Computed values

MS0 gives orthorhombic Zn4Cd4Se7Te (No. 25) a theoretical smallest direct gap of 0.997 eV.